When PdNiIn (P4/nmm) (lattice fixed to that of PdNiGe) is calculated with LDA, the density of electronic states g(E) within roughly 0.2 eV on either side of the Fermi level is 0.519 states/eV per atom. When HfTaTi2N4 (Cmmm) is calculated with TM, the density of electronic states g(E) within roughly 0.2 eV on either side of the Fermi level is 0.421 states/eV per atom. We ran WC on SrYB2O6 (R-3) (remark: doubtful: the average over energy may be far from the value at the Fermi level itself, and can even change the other way) and found that its density of electronic states g(E) within roughly 0.2 eV on either side of the Fermi level is 0.803 states/eV per atom. We ran PBEsol on In<sub>3</sub>Sc<sub>2</sub>Au<sub>2</sub>Zn (P-4m2) and found that its density of electronic states g(E) within roughly 0.2 eV on either side of the Fermi level is 0.420 states/eV per atom. We ran optB88-vdW on W2Cr3Fe (Amm2) and found that its density of electronic states g(E) within roughly 0.2 eV on either side of the Fermi level is 1.016 states/eV per atom, its spin polarization around the Fermi energy is 31.51 % and its largest local magnetic moment (spin contribution) is 1.672 μB. We ran HSE06 on Y2RuNiZn (Imm2) (+2% biaxial strain in the (001) plane, other dimensions held) and found that its density of electronic states g(E) within roughly 0.2 eV on either side of the Fermi level is 0.476 states/eV per atom, its energy relative to the unstrained structure is 10.56 meV per atom and its average of the two in-plane principal stresses (tension taken as positive) is 4.092 GPa. When Ti<sub>2</sub>TaSn (Cmcm) is calculated with r²SCAN+SOC, the density of electronic states g(E) within roughly 0.2 eV on either side of the Fermi level is 0.814 states/eV per atom. We ran PBEsol on Sc<sub>4</sub>AuAg<sub>3</sub> (P4/mmm) and found that its density of electronic states g(E) within roughly 0.2 eV on either side of the Fermi level is 0.826 states/eV per atom, its modulus of rigidity (Hill average) is 37.60 GPa, its Young's modulus (Voigt–Reuss–Hill average) is 100.0 GPa, its elastic stiffness constant C<sub>11</sub> is 130.6 GPa, its elastic stiffness constant C<sub>12</sub> is 82.65 GPa and its elastic stiffness constant C<sub>13</sub> is 81.40 GPa. We ran rVV10 on ZrTiSe<sub>3</sub>Te (P3m1) and found that its density of electronic states g(E) within roughly 0.2 eV on either side of the Fermi level is 0.273 states/eV per atom, its modulus of rigidity (Hill average) is 21.01 GPa, its Young's modulus (Voigt–Reuss–Hill average) is 52.32 GPa, its elastic stiffness constant C<sub>11</sub> is 94.75 GPa, its elastic stiffness constant C<sub>12</sub> is 23.01 GPa and its elastic stiffness constant C<sub>13</sub> is 12.93 GPa. When TiCuAl<sub>2</sub> (I-4m2) is calculated with GAM, the density of electronic states g(E) within roughly 0.2 eV on either side of the Fermi level is 0.757 states/eV per atom, the mean Fermi speed is 3.696 10⁵ m/s, the Drude plasma energy ħω_p averaged over directions is 4.571 eV, the bare in-plane plasma frequency ω<sub>p</sub>,ab is 4.254 eV, the c-axis unscreened plasma energy is 5.146 eV and the ρ × λ (directional average) is 9.986 10⁻¹⁶ Ω m². When ZrCo2P2 (P-3m1) (+2% uniaxial strain along [11-20]) is calculated with PBEsol, the density of electronic states g(E) within roughly 0.2 eV on either side of the Fermi level is 0.828 states/eV per atom, the energy relative to the unstrained structure is 3.294 meV per atom and the uniaxial stress (+ tensile, − compressive) is 3.943 GPa. When ScZn<sub>2</sub>Al<sub>3</sub> (P6/mmm) is calculated with r2SCAN, the density of electronic states g(E) within roughly 0.2 eV on either side of the Fermi level is 0.436 states/eV per atom. We ran LDA on SrRuO<sub>3</sub> (I4/mcm) and found that its density of electronic states g(E) within roughly 0.2 eV on either side of the Fermi level is 0.709 states/eV per atom, its spin polarization around the Fermi energy is -9.61 % and its largest local magnetic moment (spin contribution) is 0.772 μB. Experimentally, SrRuO3 (perovskite, Pnma) has an ordered moment of 1.4 μB (for Ru, neutron diffraction). When MoCd<sub>4</sub> (Im-3m) is calculated with LDA, the density of electronic states g(E) within roughly 0.2 eV on either side of the Fermi level is 0.797 states/eV per atom, the spin polarization around the Fermi energy is -33.30 % and the largest local magnetic moment (spin contribution) is 1.241 μB. When Sc<sub>2</sub>S (P6<sub>3</sub>mc) is calculated with TASK, the density of electronic states g(E) within roughly 0.2 eV on either side of the Fermi level is 0.879 states/eV per atom. We ran AM05 on W6IrNi (Pm-3) (on the lattice of Nb6IrNi) and found that its density of electronic states g(E) within roughly 0.2 eV on either side of the Fermi level is 1.306 states/eV per atom.